Rh2Si-terminated MnP-type RhSi(101) / 7 atomic planes of Ta-terminated rock-salt TaN(111) / Rh2Si-terminated MnP-type RhSi(101) junction, layers named in order from the bottom, domain matching 4:12:4 in surface cells, strain within 3.1%, close-packed rows offset in azimuth by 11° then 11° relative to the preceding layer, two leads crystallographically aligned
functional: r²SCAN
remark: an idealized interface; a layer is distorted or partly rebuilt
areal net Bader charge density of the lower RhSi slab: -6.0 e/nm²
TaN net Bader charge per unit interface area: 12.0 e/nm²
Q_Bader/A of the upper RhSi: -6.0 e/nm²

amorphous indium gallium zinc oxide with an atomic ratio of In:Ga:Zn = 2:1:1, O atom (neighbours Zn at 1.89 Å (which has 4 O), Zn at 1.96 Å (4 O), In at 2.09 Å (5 O), Zn at 2.19 Å (5 O); 2.5 Å from the defect) at an O vacancy (charge +2; the missing O was bonded to 3 In and 1 Zn; nearest metals In at 2.1 Å, In at 2.4 Å, Zn at 2.5 Å, In at 2.8 Å and Zn at 3.1 Å)
functional: HSE06 on r²SCAN geometries
remark: such values missed their lab check; a learned potential made the glass; includes a lasting rearrangement of the glass
¹⁷O quadrupole coupling C_Q (eQV_zz/h): 3.00 MHz
asymmetry η_Q of the quadrupole coupling tensor: 0.68

Ru2Al3 (I4/mmm), off-center N on Al's site, the 2a Al site
functional: RPBE
remark: it's magnetic in only some functionals
μ_N of the defect atom (local, > 0 if aligned with the cell moment): 0.00 Bohr magnetons

HCHO on MeCp-covered Ir(111) (MeCp coverage 1.9 nm⁻²), periodic surface cell of 1.61 square nanometres
functional: optB88-vdW//rev-vdW-DF2
remark: the same calculation in rev-vdW-DF2 missed its lab check on clean surfaces; an adsorbed state may be short-lived; the clean surface's cell may differ in width
adsorption energy penalty vs. the clean surface (positive = weaker binding): 0.04 eV

fluorinated silica glass (SiOF) at 7 at.% F (simulated as Si36F8O68), reaction Si-O + HF → Si-F + H-O of one molecule with one Si-O bond, transition structure for scission of a representative 1.62 Å bond in a 150° Si–O–Si bridge, target Si bound to 4 O, departing O to 2 Si
functional: r²SCAN+rVV10
remark: the glass is a bond-switching model
attacked-Si Bader charge: 3.28 e
leaving O Bader charge: -1.55 e
Bader charge on the F atom of the molecule: -0.80 e
net atomic charge of the transferred H from Bader analysis: 0.68 e

the gas-phase reaction Ru(dmpd)2 + Si(OH)4 → Ru(OSi(OH)3)(dmpd) + Hdmpd, second reactant: a molecular model of a silanol, in a model with no Si-H; surface modeled: silica; Hdmpd: 2,4-dimethyl-1,3-pentadiene, dmpd: 2,4-dimethylpentadienyl
functional: PBE0-D3(BJ)//ωB97X-D3(BJ)
remark: not checked against measurements; the new group bends back onto the metal, which a surface may not allow
Δ_rH(298 K): 121.5 kJ/mol

gaseous RhCp(C2Me2)⁺, doublet, cation of: (2-butyne)(cyclopentadienyl)rhodium
functional: ωB97X-D3(BJ)
shortest distance from the central rhodium atom to a ligand carbon atom: 2.042 angstrom
longest Rh–C distance from the central atom to a ligand: 2.233 angstrom
C2Me2-Rh-Cp angle: 153 degrees

hydroxylated α-quartz SiO2(0001) (9.7 geminal silanols/nm²), etch step (*O)2SiF2 + HCl(g) + H2O(g) → (*O)SiClF2 + *OH + H2O(g) (HCl breaking the Si-O back bond, with H2O as the proton's relay), lateral cell size: 1.44 nm²
functional: HSE06-D3(BJ)//r²SCAN+rVV10 with a CCSD(T) cluster correction
remark: r2SCAN+rVV10 missed its lab check on barriers; a higher saddle may lie on the way; a lower adsorbed state, with the proton already passed, may exist; the saddle covers only a later part of the step
activation energy from the adsorbed state: 1.69 eV